DD-RSH-CAM run on 2H-molybdenum diselenide, P-on-Mo substitution (PMo) (remark: a charge may not be stable; this method missed its lab check on levels) finished: 0–0 transition energy for electron capture starting from charge state 0 = 0.91 eV, structural relaxation energy after a defect of charge 0 captures an electron = 0.05 eV, luminescence peak if a centre of charge 0 captures an electron radiatively = 0.86 eV, spectral width of the emission at T = 300 K (e⁻ capture, initial q = 0) = 0.12 eV
r2SCAN+rVV10//PBE0-D3(BJ) run on gas-phase reaction SiBr3N(CH3)2 → SiBr3NCH3 + CH3 finished: ΔH_298K of reaction = 324.6 kJ mol⁻¹
r2SCAN-D4/SMD//B3LYP-D4 run on aqueous Ti-O scission with F⁻ as the etching species (Ti(OH)3-OTi(OH)3 cluster for TiO2), extra explicit waters: 3, etchant: 1 M, path: new group binds to the metal first (remark: this method missed its lab check; includes the metal's uptake of water; the metal may hold too few waters; forms with a further bridge, which can be much lower, were left out) finished: free energy of the pre-reaction complex with respect to the isolated reactants at 25 °C = -5.2 kJ mol⁻¹, G_rel of the 1st TS (forming Ti–F bond, 25 °C, zero at separated reactants) = 7.7 kJ mol⁻¹, Gibbs free energy change from the separated reactants to the bond-intact intermediate bearing a new non-water ligand on the metal center at 25 °C = -22.2 kJ mol⁻¹, free energy of the second transition state (Ti–O bond breaking) relative to the isolated reactants at 25 °C = 20.0 kJ mol⁻¹, ΔG(separated reactants → product complex) at 25 °C = 10.9 kJ mol⁻¹
DFT-r2SCAN run on 2H-aluminum nitride, complex formed by a N-site vacancy and a H interstitial (V_N–H_i), in the q = +2 charge state (remark: such values missed their lab check, which had only other elements; the H fills the vacancy) finished: initial-state chemical shift of the Al 2p binding energy with respect to the defect-free host, averaged over 3 atoms located 2.0 Å from the center of the defect = 1.69 eV, Al 2p binding energy shift relative to defect-free bulk in the initial-state approximation (single atom 2.6 Å from the defect centre) = 1.49 eV, Al 2p binding energy shift relative to defect-free bulk in the initial-state approximation (single atom 3.0 Å from the defect centre) = 0.91 eV
HSE06 at r2SCAN's lattice run on 4H-silicon carbide (P6_3mc, hexagonal), complex formed by a C antisite on the Si site and a P-on-Si substitution (CSi–PSi), 4H polytype, charge +1, C1 symmetry, local vibrational mode: the highest of 7, mostly of atoms other than the defect's C and P, in a phonon gap (remark: its lab check passed, but had no case like this) finished: harmonic vibrational frequency = 731 cm⁻¹
r2SCAN+rVV10 run on Y-doped layered hexagonal Al0.83Sc0.17N (16.7% of cation sites, layers held flat), cell and ions relaxed to zero stress, single Al32Sc8Y8N48 SQS cell finished: mean net Bader charge of Al = 2.50 e, mean net Bader charge of Y = 1.96 e, mean net Bader charge of Sc = 1.89 e, mean net Bader charge of N = -2.31 e
scalar-relativistic MP2 run on free pair of neutral vanadium and lutetium atoms, lowest state found, head-on (180° c.m. scattering), c.m. energies (remark: not checked against measurements; less sure, as one determinant describes the pair poorly; far from CCSD(T), as second order isn't enough) finished: classical turning point at 1 eV = 1.685 Å, classical turning point at 3 eV = 1.605 Å
PBE0-D3(BJ) run on gas-phase reaction BiH2Et → BiH2 + Et (remark: not checked against measurements) finished: bond dissociation enthalpy, ΔH_298 = 186.6 kJ mol⁻¹, ΔrS(298 K, 1 bar) = 174 J/(mol K)
scalar-relativistic MP2 run on an isolated pair of neutral Mn and Ni atoms, lowest electronic state found, head-on collision, by centre-of-mass energy (remark: not checked against measurements; less sure, as one determinant describes the pair poorly) finished: classical turning point at 1 eV = 1.808 Å, classical turning point at 3 eV = 1.555 Å, classical turning point at 1000 eV = 0.519 Å
RPBE//rev-vdW-DF2 run on the reaction SiHN(CH3)2* → SiN(CH3)2* + H* on Si-terminated Mo3Si(110) (remark: the top lies below the separated reactants or products) finished: transition-state energy relative to the adsorbed reactant = -0.13 eV
DFT-r2SCAN run on amorphous InGaZnO_x (In/Ga/Zn molar ratio 1/3/2), Zn atom (bonded to 4 O; 2.62 Å from the defect) at an O vacancy (charge +2; the missing O was bonded to 1 Ga and 2 Zn; nearest metals Zn at 2.4 Å, Zn at 2.6 Å, Ga at 2.8 Å, Ga at 3.4 Å and Ga at 3.4 Å) (remark: such values missed their lab check; a learned potential made the glass) finished: ⁶⁷Zn quadrupolar coupling constant C_Q = -32.0 MHz, electric field gradient asymmetry parameter = 0.87
G0W0 from r2SCAN + r2SCAN relaxation energies run on dysprosia (Ia-3, cubic), P interstitial (P_i) (remark: a lower state may be missing; the host's gap may be too narrow; a doubtful quasiparticle; not converged with the cell's size; not checked against measurements; 4f levels left out) finished: (−1/+1) level relative to the valence band maximum = 3.92 eV